When tetragonal LiMgBN2 (space group I-4m2) is calculated with HSE06, the computed band gap is 3.84 eV.

We ran r²SCAN on tetragonal Sc2GeTe (space group P4/nmm) and found that its bulk modulus is 62 GPa.

We ran PBEsol on a monoclinic TiMo7N12(11-3) slab (space group Cm) and found that its surface energy is 1.99 J/m2.

When tetragonal Co8Au (space group I4/mmm) is calculated with r²SCAN, the net moment is 1.65 μB/atom.

We ran LAK on tetragonal KNbN2 (space group P4_12_12) and found that its density is 3.53 g/cm³.

When orthorhombic FeTi3O8 (space group Immm) is calculated with r²SCAN+U, the largest atomic moment is 3.36 μB, the magnetisation is 0.00 T and the lead of parallel spins over the best other order is -28 meV per magnetic atom.

We ran r²SCAN on tetragonal Co3Ga2 (space group P4/mmm) (remark: the magnetic order is undecided) and found that its largest atomic moment is 2.19 μB, its magnetisation is 0.49 T, its size of the spin polarisation at Fermi level is 33 % and its lead of parallel spins over the best other order is 72 meV per magnetic atom.

We ran r²SCAN+rVV10 on tetragonal ordered ZnGe0.5Si0.5P2 (space group I-4) and found that its net moment is 0.00 μB/atom.

When the (110) surface of high-temperature clinoenstatite (MgSiO3) (space group C2/c) is calculated with r²SCAN, the surface energy is 1.05 J/m2.

We ran r²SCAN+rVV10 on hexagonal InTa3S6 (space group P-62m) and found that its density is 6.47 g/cm³, its cohesive energy is 5.75 eV/atom and its states at Fermi level is 0.433 per eV per atom.

We ran r²SCAN on tetragonal Sc2GeSe (space group P4/nmm) and found that its volume is 20.9 Å³/atom.

We ran r²SCAN on trigonal Li4Ca4Si2S5 (space group P-3m1) and found that its computed band gap is 0.76 eV.

When monoclinic ordered Sr0.25Ca0.75Mn2O4 (space group Pm) is calculated with HSE06, the volume is 11.0 Å³/atom.

We ran r²SCAN on orthorhombic Mn4ScN5 (space group Immm) and found that its largest atomic moment is 3.43 μB, its magnetisation is 0.00 T, its size of the spin polarisation at Fermi level is 0.00 % and its lead of parallel spins over the best other order is -76 meV per magnetic atom.

When rhombohedral Sr4MgTe5 (space group R-3m) is calculated with DD-RSH-CAM with spin-orbit coupling, the computed band gap is 2.50 eV.

We ran G0W0@r²SCAN on Na6Ca(SO4)4 (space group C2) and found that its computed band gap by G0W0 is 9.37 eV.